B2GP-PLYP-D3(BJ)//ωB97X-D3(BJ) predicts that the POCl2⁺ + Cl + 2e⁻ channel in electron ionization of gaseous POCl3 (remark: not checked against measurements) has a thermodynamic energy threshold E_thr at 0 K of 12.45 eV.